GGA-PBE gives a (010) slab of NbMo (Cmmm) (18.2 Å thick film) (remark: doubtful: it includes the strain energy of another functional's geometry) a surface energy of 2.54 J/m².
GGA-PBEsol predicts that a (010) slab of HfTaSi (Ima2) (12.6 Å thick film) has a surface energy of 3.20 J/m².
GGA-PBE gives a (110) slab of ordered CoGa$_{0.5}$Al$_{0.5}$ (P4/mmm) (8.1 Å thick film) a surface energy of 1.78 J/m².
rigid-ion Morse (force field) predicts that a (110) slab of ordered Sn$_{0.5}$Si$_{0.5}$O$_{2}$ (I4$_{1}$/amd) (7.0 Å thick film) has a surface energy of 2.15 J/m².